DFT results

A surface Al atom (bonded to 3 O, and to F of the adsorbate; 0.3 Å above the adsorbate-free surface's top heavy atom) beside intact adsorbed WF6 on bare (0001) surface of α-Al2O3 (areal coverage of 0.73 per square nanometer) was studied in r2SCAN+rVV10 (remark: partly dissociated, with a bond stretched by over 18%; at best metastable, as a reacted form is lower; a bond of the surface opens), where its smallest bonded Al–O distance equals 1.72 Å, its d_max(Al–O) equals 1.73 Å and its Al–F bond length to the adsorbate equals 1.80 Å.